Simulation summary

Crystal  Symmetry  Case  Theory  Result  observed
AlNTi2 MAX phase  -  +2.4% biaxial strain in the (0001) plane, other dimensions held  PBE  density of states N(E) averaged over approximately E_F ± 0.2 eV 0.494 states/eV per atom  -
Al4N3P  #160  -  PBEsol  density of states N(E) averaged over approximately E_F ± 0.2 eV 0.137 states/eV per atom; Hill-averaged shear modulus G_H 66.03 GPa; Hill-averaged Young's modulus 172.4 GPa; elastic constant C11 246.5 GPa; elastic constant C12 74.98 GPa; elastic constant C13 91.41 GPa  -
CaSb2Zn2  #164  at 6 GPa  TPSS  density of states N(E) averaged over approximately E_F ± 0.2 eV 0.040 states/eV per atom  -
B2 ScAg  Pm-3m  -  r²SCAN  density of states N(E) averaged over approximately E_F ± 0.2 eV 0.713 states/eV per atom; avg. Fermi velocity v_F 5.251 10⁵ m/s; direction-averaged Drude plasma frequency 5.367 eV; ρ_0λ averaged over transport directions 9.929 10⁻¹⁶ Ω m²  -
MgAgSb  F-43m  -  PBEsol  density of states N(E) averaged over approximately E_F ± 0.2 eV 0.162 states/eV per atom; avg. Fermi velocity v_F 7.129 10⁵ m/s  -
PtSc  #221  on the lattice of ScRu  LDA  density of states N(E) averaged over approximately E_F ± 0.2 eV 0.573 states/eV per atom; avg. Fermi velocity v_F 7.970 10⁵ m/s  -
N4NbTi3  #123  -  r²SCAN  density of states N(E) averaged over approximately E_F ± 0.2 eV 0.410 states/eV per atom; Hill-averaged shear modulus G_H 183.6 GPa; Hill-averaged Young's modulus 458.3 GPa; elastic constant C11 528.7 GPa; elastic constant C12 249.1 GPa; elastic constant C13 129.3 GPa  -
Ga2La  #191  on the lattice of YGa2  SCAN  density of states N(E) averaged over approximately E_F ± 0.2 eV 0.513 states/eV per atom; avg. Fermi velocity v_F 4.826 10⁵ m/s  -
CsCl-type InSb  #221  -  PBEsol  density of states N(E) averaged over approximately E_F ± 0.2 eV 0.582 states/eV per atom; avg. Fermi velocity v_F 11.27 10⁵ m/s  -
β′-AuZn  -  +1% uniaxial strain along [111]  PBE  density of states N(E) averaged over approximately E_F ± 0.2 eV 0.237 states/eV per atom; avg. Fermi velocity v_F 15.35 10⁵ m/s; direction-averaged Drude plasma frequency 9.435 eV; ab-plane unscreened plasma frequency 9.405 eV; Drude plasma energy ħω_p along the c axis 9.495 eV; ρ_0λ averaged over transport directions 8.404 10⁻¹⁶ Ω m²  -
Ag  #225  +4.5% shear strain between [001] and [110]  PBEsol  density of states N(E) averaged over approximately E_F ± 0.2 eV 0.261 states/eV per atom; avg. Fermi velocity v_F 14.13 10⁵ m/s; direction-averaged Drude plasma frequency 9.191 eV; ρ_0λ averaged over transport directions 8.376 10⁻¹⁶ Ω m²; shear stress σ_s 1.856 GPa  unstrained Ag (Fm-3m): plasma energy 9.1 eV (Drude, interband term separate)
TaTiW2  #123  -  PBE  density of states N(E) averaged over approximately E_F ± 0.2 eV 1.238 states/eV per atom; avg. Fermi velocity v_F 4.887 10⁵ m/s; Hill-averaged shear modulus G_H 65.75 GPa; Hill-averaged Young's modulus 179.2 GPa; elastic constant C11 308.7 GPa; elastic constant C12 165.9 GPa  -